Computed values

[DFT-HSE06] CoOs2P6 (space group P-1): calculated band gap = 1.07 eV
[HSE06 with spin-orbit coupling] PbSnC4N2H16I6 (space group P1): spin splitting at the conduction edge in HSE06 = 212 meV, linear coefficient of the conduction edge's spin splitting in HSE06 = 2.19 eV Å, share of Rashba's pattern in the conduction edge's spins in HSE06 = 51 %, share of the conduction edge's spins on one axis in HSE06 = 75 %, overall share of the conduction edge's spins on one axis in HSE06 = 51 %, valley splitting of the valence edge in HSE06 = 0.000 meV